[Meep, on r2SCAN with the gap of HSE06] Ba3Ga2N4 [Pnna]: ER of the wire-grid polarizer (WGP) at 193 nm = 27.9 dB, wire-grid polarizer transmittance at 193 nm = 27 %
[Meep, on r2SCAN+rVV10 with the gap of HSE06] Na3Se4 [P1], gap: HSE06, wavelength: 193, period: 100, width: 30, height: 200: ER of the wire-grid polarizer (WGP) at 193 nm = 51.9 dB, wire-grid polarizer transmittance at 193 nm = 19 %
[Meep, on r2SCAN with the gap of HSE06] YSb₂O₄Cl [P42₁2], gap: HSE06, wavelength: 193, period: 100, width: 30, height: 150: ER of the wire-grid polarizer (WGP) at 193 nm = 35.3 dB, wire-grid polarizer transmittance at 193 nm = 23 %
[Meep, on r2SCAN] Ga₂Pd₆La₃ [Im3̄m]: ER of the wire-grid polarizer (WGP) at 193 nm = 11.4 dB, wire-grid polarizer transmittance at 193 nm = 24 %
[Meep, on r2SCAN+U with the gap of HSE06] Cu₃Ba₂O₅ [Cmmm]: ER of the wire-grid polarizer (WGP) at 193 nm = 12.1 dB, wire-grid polarizer transmittance at 193 nm = 44 %
[Meep, on r2SCAN+U with the gap of HSE06] CuTiO3 [Cc]: ER of the wire-grid polarizer (WGP) at 193 nm = 47.7 dB, wire-grid polarizer transmittance at 193 nm = 27 %
[Meep, on r2SCAN] Cu₃Ir₁₃Y₈ [R3̄m], gap: HSE06, wavelength: 193, period: 100, width: 30, height: 150: ER of the wire-grid polarizer (WGP) at 193 nm = 20.6 dB, wire-grid polarizer transmittance at 193 nm = 29 %
[Meep, on r2SCAN with the gap of HSE06] wurtzite-derived Mg₂SbN₃ [Cmc2₁], gap: HSE06, wavelength: 193, period: 100, width: 30, height: 150: ER of the wire-grid polarizer (WGP) at 193 nm = 36.3 dB, wire-grid polarizer transmittance at 193 nm = 20 %
[Meep, on r2SCAN with the gap of HSE06] ReBa₂LiH₆ [Fm3̄m]: ER of the wire-grid polarizer (WGP) at 193 nm = 37.8 dB, wire-grid polarizer transmittance at 193 nm = 20 %
[Meep, on r2SCAN] Ni₃ErDyP₃O [P4/nmm]: ER of the wire-grid polarizer (WGP) at 193 nm = 38.2 dB, wire-grid polarizer transmittance at 193 nm = 27 %
[Meep, on r2SCAN with the gap of HSE06] BaCuInS3 [Cmcm]: ER of the wire-grid polarizer (WGP) at 193 nm = 32.9 dB, wire-grid polarizer transmittance at 193 nm = 24 %
[Meep, on r2SCAN with the gap of HSE06] SnLi₂Se₂Cl₂ [P3̄m1]: ER of the wire-grid polarizer (WGP) at 193 nm = 25.7 dB, wire-grid polarizer transmittance at 193 nm = 28 %
[Meep, on r2SCAN with the gap of HSE06] SrBa₄Ge₂N₆ [Cc], gap: HSE06, wavelength: 193, period: 100, width: 30, height: 150: ER of the wire-grid polarizer (WGP) at 193 nm = 43.7 dB, wire-grid polarizer transmittance at 193 nm = 27 %
[Meep, on r2SCAN with the gap of HSE06] Al₄Ga₃TlI₁₆ [P2], gap: HSE06, wavelength: 193, period: 100, width: 30, height: 150: ER of the wire-grid polarizer (WGP) at 193 nm = 39.6 dB, wire-grid polarizer transmittance at 193 nm = 28 %
[Meep, on r2SCAN with the gap of HSE06] Sn₂ZnCl₆ [C2/c]: ER of the wire-grid polarizer (WGP) at 193 nm = 26.7 dB, wire-grid polarizer transmittance at 193 nm = 28 %
[Meep, on r2SCAN+rVV10 with the gap of HSE06] Sn₃GeTe₄ [R3m]: ER of the wire-grid polarizer (WGP) at 193 nm = 11.7 dB, wire-grid polarizer transmittance at 193 nm = 26 %
[Meep, on r2SCAN+rVV10 with the gap of HSE06] SnGe₇Te₈ [R3m]: ER of the wire-grid polarizer (WGP) at 193 nm = 14.4 dB, wire-grid polarizer transmittance at 193 nm = 30 %
[Meep, on r2SCAN with the gap of HSE06] AgNa₂PS₄ [I4̄2m]: ER of the wire-grid polarizer (WGP) at 193 nm = 35.2 dB, wire-grid polarizer transmittance at 193 nm = 22 %
[Meep, on r2SCAN+rVV10 with the gap of HSE06] Zn₃MgSb₈O₁₆ [C222]: ER of the wire-grid polarizer (WGP) at 193 nm = 29.6 dB, wire-grid polarizer transmittance at 193 nm = 30 %
[an index that was given by hand] TaLuCa₂N₄ [P2/c], gap: HSE06, wavelength: 193, period: 100, width: 30, height: 150 (remark: with an index that was given by hand): ER of the wire-grid polarizer (WGP) at 193 nm = 58.0 dB, wire-grid polarizer transmittance at 193 nm = 28 %, index of refraction of the film at 193 nm = 2.20, k_film(193 nm) = 1.16
[Meep, on r2SCAN] TiFe₅O₉ [P3c1], gap: HSE06, wavelength: 193, period: 100, width: 30, height: 150: ER of the wire-grid polarizer (WGP) at 193 nm = 19.7 dB, wire-grid polarizer transmittance at 193 nm = 27 %
[Meep, on r2SCAN+rVV10 with the gap of HSE06] Sn₃In₈Zn₃N₁₄ [P2₁]: ER of the wire-grid polarizer (WGP) at 193 nm = 56.8 dB, wire-grid polarizer transmittance at 193 nm = 28 %
[Meep, on r2SCAN with the gap of HSE06] Ge₄O₃Se₅ [P2]: ER of the wire-grid polarizer (WGP) at 193 nm = 38.7 dB, wire-grid polarizer transmittance at 193 nm = 26 %
[Meep, on r2SCAN with the gap of HSE06] Al₄Ga₂S₉ [Cmc2₁]: ER of the wire-grid polarizer (WGP) at 193 nm = 35.3 dB, wire-grid polarizer transmittance at 193 nm = 22 %
[Meep, on r2SCAN with the gap of HSE06] TaTiAlO₆ [P4₂nm]: ER of the wire-grid polarizer (WGP) at 193 nm = 29.7 dB, wire-grid polarizer transmittance at 193 nm = 29 %
[Meep, on r2SCAN with the gap of HSE06] Ni2CrWO8 [Pmma]: ER of the wire-grid polarizer (WGP) at 193 nm = 39.7 dB, wire-grid polarizer transmittance at 193 nm = 29 %
[an index that was given by hand] stibiotantalite (TaSbO₄), gap: HSE06, wavelength: 193, period: 100, width: 30, height: 150 (remark: with an index that was given by hand): ER of the wire-grid polarizer (WGP) at 193 nm = 59.5 dB, wire-grid polarizer transmittance at 193 nm = 28 %, index of refraction of the film at 193 nm = 2.21, k_film(193 nm) = 1.18
[an index that was given by hand] trirutile VTa₂O₆, gap: HSE06, wavelength: 193, period: 100, width: 30, height: 150 (remark: with an index that was given by hand): ER of the wire-grid polarizer (WGP) at 193 nm = 45.0 dB, wire-grid polarizer transmittance at 193 nm = 28 %, index of refraction of the film at 193 nm = 2.18, k_film(193 nm) = 1.12
[Meep, on r2SCAN+rVV10 with the gap of HSE06] β-SbO2 [C2/c]: ER of the wire-grid polarizer (WGP) at 193 nm = 29.4 dB, wire-grid polarizer transmittance at 193 nm = 25 %
[Meep, on r2SCAN with the gap of HSE06] Ge4SiO4Te2Se4 [I-4]: ER of the wire-grid polarizer (WGP) at 193 nm = 36.8 dB, wire-grid polarizer transmittance at 193 nm = 26 %
[Meep, on r2SCAN with the gap of HSE06] BaFe2OS2 [Pmmn]: ER of the wire-grid polarizer (WGP) at 193 nm = 21.4 dB, wire-grid polarizer transmittance at 193 nm = 36 %
[Meep, on r2SCAN with the gap of HSE06] SrGeN₂ [P2₁/c]: ER of the wire-grid polarizer (WGP) at 193 nm = 38.9 dB, wire-grid polarizer transmittance at 193 nm = 20 %